Crystal  System  Method  Remark  Isotropic ²⁹Si hyperfine coupling a [MHz]  Axial ²⁹Si hyperfine coupling b (A∥ = a + 2b) [MHz]
zinc-blende Si0.5Ge0.5  (V_Si + Sn_Ge) complex, an ordered alloy, charge -1, spin 1/2, about Cs symmetry, nucleus: Si with 3 Ge at 2.39 to 2.45 Å and 1 Sn at 2.73 Å, 4.29 Å from the atom with the most spin, mean of 2 alike  r²SCAN on HSE06 geometries  sensitive to the k-mesh; the isotropic part lacks core polarization  -75.4  -9.64
α-quartz silicon(IV) oxide  (Li_i + Mg_Si) complex, charge 0, spin 1/2, about C1 symmetry, nucleus: Si with 4 O at 1.60 to 1.63 Å, 3.32 Å from the atom with the most spin  PBEsol on HSE06 geometries  the isotropic part lacks core polarization  0.98  -0.35